First-principles data

Q: What does DFT (r2SCAN) give for Ba2CoAgC in P4/mmm?
A: The cell parameter a is 5.862 Å, the lattice constant c is 3.631 Å, the mass density is 6.035 g/cm^3, the average distance from each atom to its closest neighbor is 2.588 Å and the average distance from C to its 2 nearest neighbors is 1.816 Å.

Q: What does DFT-PBEsol give for ordered Sr2Ge0.5Sn0.5 in R-3m?
A: The mean atomic volume is 38.8 Å3/atom.

Task: estimate the r²SCAN+D3(BJ) result for HfSn3S3Se5 in P3m1.
Answer: E_form -0.79 eV per atom

Q: What does LC-ωPBE give for ordered AlSb0.75As0.25 in P-43m (remark: doubtful: the k-points may have missed a band edge, or a crossing of bands)?
A: The calculated band gap Eg is 5.59 eV.

Q: What does r²SCAN+rVV10 give for Na2TeBr3Cl3 in Cm?
A: The me* is 1.11 mₑ.

Task: estimate the hybrid DFT (HSE06) result for elemental manganese (Mn) in R-3m (remark: doubtful: the cells may differ in a second way, such as a distortion that only some of them made, so their differences needn't come from the stated change).
Answer: density of states within about 0.2 eV of the Fermi energy 0.808 states/eV per atom and average Fermi velocity 3.652 10⁵ m/s

Task: estimate the hybrid DFT (HSE06) result for CdZn3Hg2S5Se in Cm (+1.2% isotropic strain within the (001) plane).
Answer: calculated band gap Eg 1.39 eV

Q: What does DFT (r2SCAN) give for LaAuCo2 in R3m?
A: The lowest optical-branch frequency at the BZ center (negative for an imaginary mode) is 75.76 cm^-1.

Q: What does DFT-PBEsol give for BaCd2S3 in Immm?
A: The E_form is -1.03 eV per atom.

Q: What does DFT (r2SCAN) give for Hf3TiRh4Bi4 in P-43m?
A: The lowest optical-branch frequency at the BZ center (negative for an imaginary mode) is 70.18 cm^-1.

Task: estimate the DFT-PBEsol result for Al4PAs2Sb in I-42m (uniaxially strained by +1% along [100]).
Answer: E_strain 0.500 meV per atom and uniaxial normal stress (compression negative) 0.703 GPa

Task: estimate the DFT-PBEsol result for BaZnAsH in P4/nmm (remark: without LO-TO splitting).
Answer: highest-frequency Γ mode without LO–TO splitting 838 cm^-1

Q: What does HISS give for Sc2MnNbO7 in Cm?
A: The magnetic moment is 0.36 Bohr magnetons per atom.

Task: estimate the DFT (LDA) result for BaY3 in P4/mmm (remark: doubtful: it includes the strain energy of another functional's geometry).
Answer: E_form 0.19 eV per atom

Q: What does PBEsol+SOC give for cubic perovskite CsYbCl3?
A: The mean atomic volume is 30.4 Å3/atom.

Q: What does DFT (r2SCAN) give for ZrPtGe2 in P4/nmm?
A: The density of states within about 0.2 eV of the Fermi energy is 0.482 states/eV per atom.